Computed values

## Ni2Co3Fe2 in #12
HSE06 results
density of states within about 0.2 eV of the Fermi level: 0.306 states/eV per atom
spin polarisation near the Fermi level: -34.39 %
largest spin moment on one atom: 3.243 μB

## Ga3In, (100)-oriented slab, ~8 Å thick ({110} of the parent tetragonal lattice), outermost Ga replaced by Sn
AM05 results
density of states within about 0.2 eV of the Fermi level: 0.467 states/eV per atom

## Ga3Co2Ti3 in #189, (10-10)-oriented surface, 22.8-Å-thick slab
r2SCAN results
density of states within about 0.2 eV of the Fermi level: 0.604 states/eV per atom

## BaGa2Si2 in Cmcm, (110) surface, 11.9 Å film
HSE06 results
remark: doubtful
density of states within about 0.2 eV of the Fermi level: 0.219 states/eV per atom

## CrSi in #129, (100)-oriented surface, 10.5-Å-thick slab
LDA results
density of states within about 0.2 eV of the Fermi level: 0.721 states/eV per atom
spin polarisation near the Fermi level: 16.68 %
largest spin moment on one atom: 2.385 μB

## TiPrGe in #129, (100)-oriented surface, 4.0-Å-thick slab
PBEsol results
remark: doubtful
density of states within about 0.2 eV of the Fermi level: 3.375 states/eV per atom

## Ag3Y2Ba, (110)-oriented slab, roughly 8 angstroms thick, using the ordered phase's crystallographic axes, outermost barium atoms replaced by europium
HSE06 results
density of states within about 0.2 eV of the Fermi level: 0.669 states/eV per atom
spin polarisation near the Fermi level: 8.01 %
largest spin moment on one atom: 7.091 μB

## In2Au2Ca in #139
HSE06 results
density of states within about 0.2 eV of the Fermi level: 0.414 states/eV per atom